First-principles data

Q: What does DFT (PBEsol) give for Al3Sc (Pm-3m) (L12 structure, under a constant hydrostatic pressure of 4 GPa, in tension along [111], other stresses relaxed, stress and strain counted from the hydrostatic state) (remark: past the first instability in r2SCAN)?
A: The true stress at 32.5% elongation is 20.6 GPa, the true stress at 35% elongation is 20.3 GPa and the true stress at 37.5% elongation is 20.0 GPa.

Task: estimate the RPBE//r2SCAN+rVV10 result for the ligand transfer F* + BBr3 → Br* + BFBr2, which hands Br to a top In atom (originally bonded to 6 F) on (01-12) InF3 (1.17 nm² supercell) (remark: not checked against measurements; includes a rearrangement after desorption).
Answer: energy change on desorption of the gaseous product -0.53 eV

Q: What does HSE06 (partly with r2SCAN force constants) + T-matrix and Boltzmann transport give for the Mg_Zn defect in ZnTe (charge state q = 0) (remark: the same calculation in r2SCAN missed its lab check; the change in the bonds probably reaches beyond the atoms calculated)?
A: The defect density required to reduce the lattice thermal conductivity by 10% at 300 K is 9.9e+19 cm^-3.

Task: estimate the HSE06 on r2SCAN+rVV10 geometries result for perovskite SrTiO3:Ca,Zr (2 Ca_Sr + 2 Zr_Ti per 8 f.u.) (quasi-random site occupation (one cell), zero-stress geometry) (remark: not checked against measurements; the perovskite cell's tilts and polarity may come from its cation order).
Answer: energy measured from the phase-separated perovskites 0.75 SrTiO3 + 0.25 CaZrO3 104.6 meV per formula unit

Q: What does ωB97M-V/SMD//B3LYP-D4 give for Ge–Si bond oxidation in Ge(OH)3-SiH3 (SiGe model cluster) by aqueous HO2⁻ (reactants plus 3 explicit H2O, etchant conc. 1 M, multistep oxidative route) (remark: this method missed its lab check)?
A: The TS3 Gibbs energy relative to the separated reactants at 25 °C (Ge-O formation, O-O rupture) is 2.1 kJ mol⁻¹.

Q: What does HISS give for the H-decorated O vacancy close to the interface of HfO2 on Ge(001) (0.4 Å into the amorphous HfO2 from interface 1, the upper (001) face of germanium against HfO2) (remark: one site in one model; one charge is only metastable; the passivant doesn't stay bonded at the defect; includes a wider rearrangement of the stack; the same calculation in HSE06 missed its lab check)?
A: The Fermi energy relative to the Ge VBM at which charge states +2 and +1 are equally stable is -0.05 eV, the Fermi energy relative to the Ge VBM at which charge states +1 and 0 are equally stable is 1.88 eV and the Fermi energy relative to the Ge VBM at which charge states +1 and -1 are equally stable is 1.16 eV.

Q: What does r2SCAN meta-GGA give for an In atom (bonded to 6 O; 2.80 Å from the defect) at interstitial H (charge -1; as a hydroxyl; nearest metals Zn at 2.4 Å, Zn at 2.6 Å, In at 2.7 Å, In at 2.8 Å and In at 2.8 Å) in a-InZnO (In:Zn = 2:1) (remark: not checked against measurements; a learned potential made the glass; it may ionize in a larger cell; metals trap two of the electrons, and in HSE06 such forms are almost never as stable as charge +1; without the cell's charged background, about 0.2 eV higher per unit of positive charge; with the core hole its sign may differ)?
A: The initial-state In 1s core-level shift (CLS) from the mean In binding energy in the defect-free film is 0.41 eV and the initial-state chemical shift of the In 1s XPS binding energy from the same atom's defect-free value is 0.24 eV.

Q: What does TASK on r2SCAN+rVV10 geometries give for a short-circuited TiN(111)/ZrO2(001)/TiN(111) capacitor with a polar Pca2_1 film and Ti-terminated electrodes (8 cation planes thick, rock-salt TiN strained to fit the film, abrupt single-domain model, polarization counted from cubic fluorite, with 1/2 O removed for each outermost cation at its top interface, polarized away from the top interface) (remark: the same calculation in HSE06 missed its lab check)?
A: The electron barrier Φe at the interface with negative bound polarization charge is 1.00 eV, the φBn at the interface where P points from the film into the electrode is 0.67 eV, the p-type Schottky barrier with polarisation pointing away from the interface is 4.15 eV and the p-type SBH (polarization into the interface) is 4.48 eV.

Q: What does HSE06 hybrid DFT give for As on O's site in alpha-Al2O3 (R-3c) (net spin 0 μB at charge +5 and 1 μB at charge +4) (remark: it has rearranged away from the named sites; an unsure charge correction)?
A: The total mass-weighted distortion ΔQ (+5/+4) is 1.71 amu^½ Å and the maximum atomic displacement between charge states +5 and +4 is 0.14 Å.

Q: What does HSE06 hybrid DFT give for the Ni_Y defect in cubic Y2O3 (No. 206) (charge -1, spin 1, on the Y site with 6 O at a mean 2.28 Å, about S6 symmetry, nucleus: Y with 6 O at 2.22 to 2.36 Å, 3.97 Å from the atom with the most spin, mean of 6 alike)?
A: The net unpaired spin inside the atomic Voronoi polyhedron is 0.002 electrons, the atomic p spin population ρp (PAW sphere) is 0.001 electrons and the Nd↑ − Nd↓ in the atom's PAW sphere is 0.001 electrons.

Task: estimate the LAK on r2SCAN geometries result for an In atom (bonded to 5 O at 2.07 to 2.26 Å) (the higher in coupling of 2 such) in a-InGaO (In:Ga = 3:1) (no defects, quench #8) (remark: such values missed their lab check, which had only other elements; a learned potential made the glass).
Answer: ¹¹⁵In nuclear quadrupole coupling constant (C_Q) 194 MHz

Q: What does HSE06-D3//r2SCAN+rVV10 give for NO adsorbed on Ge(100)-(2×1), with one H on each dimer atom (coverage 0.78 per nm², reacted: its N on 2 Ge, inserted into a surface bond, and in the surface 1 Ge-Ge bond opened) (remark: not checked against measurements; other products may be lower)?
A: The energy of reactive adsorption from the gas phase, negative for exothermic adsorption is -0.52 eV.

Q: What does r2SCAN with HSE06 band edges give for the F_i defect in bixbyite In2O3 (No. 206) (remark: a lower state may be missing; the guest may have taken a host atom's site; a further charge may be stable)?
A: The max. stable charge state q is 1 e.

Q: What does RPBE//rev-vdW-DF2 give for Cu(vtms) adsorbed on Al/Cu-terminated η2-CuAl(001) (axes b < c < a) (vtms: vinyltrimethylsilane, SiC5H12) (remark: the same calculation in rev-vdW-DF2 missed its lab check)?
A: The formation energy ΔEf with respect to solid copper and gaseous CH4, SiH4 and H2 is 3.59 eV.

Task: estimate the transition-state theory on RPBE//r2SCAN+rVV10 result for the ligand transfer F* + GaCl3 → Cl* + GaFCl2, which hands Cl to a top Zr atom (originally bonded to 6 F) on (-111) surface of β-ZrF4 (1.80 nm² supercell) (remark: r2SCAN+rVV10 missed its lab check on barriers; a higher saddle may lie on the way; a lower path may exist; the barrier may be largely the molecule's release from another site).
Answer: log10 of the rate in s⁻¹ at which a free site reacts over the barrier with the gas at 1 Torr, 150 °C -11.5, log10 of the rate in s⁻¹ at which a free site reacts over the barrier with the gas at 1 Torr, 250 °C -9.4 and log10 of the rate in s⁻¹ at which a free site reacts over the barrier with the gas at 1 Torr, 350 °C -7.9

Q: What does r2SCAN+rVV10 give for the band of the rock of CH3 bonded to N (mixed with the antisymmetric deformation of CH3 bonded to N; the highest in wavenumber of 4 such; 5 modes per cell) at the reacting site after the step Ta(NMe2)5 → Ta(NMe2)4* + NMe2* on clean Ru(0001) surface (1.0 nm² surface cell) (remark: such values missed their lab check in r2SCAN+rVV10; the product may have lower forms)?
A: The harmonic vibrational frequency (intensity-weighted average) is 1253 cm^-1.